Simulation summary

- Al2 Ir2 Sr1 (I4/mmm): r²SCAN abs(C$_Q$) for Ir 151 MHz, Ir NQR frequency ν$_{NQR}$ (highest line) 75.5 MHz, principal component of the electric field gradient at the aluminum site -0.10 ×10²¹ V/m², abs(C$_Q$) for Al 0.338 MHz, Al NQR frequency ν$_{NQR}$ (highest line) 0.102 MHz
- wadsleyite (Mg2SiO4) (Imma), interstitial Mg: r2SCAN with HSE06 band edges (remark: further charges may be stable) transition level ε(2+/0) measured from the VBM 5.30 eV, transition level ε(2+/0) measured down from the CBM 1.33 eV
- cubic CdS(110)/Cu$_2$O(110): r2SCAN+rVV10 interface dipole barrier 0.59 eV
- Al1 B4 Bi1 Ga2 O12 (C2): r²SCAN polaron mass for holes 6.0 m₀